orthorhombic As4Se3 (#62); r²SCAN+D4; net magnetic moment μ: 0.0 Bohr magnetons per atom
triclinic NiAsO3 (#1); r²SCAN+U; net magnetic moment μ: 0.0 Bohr magnetons per atom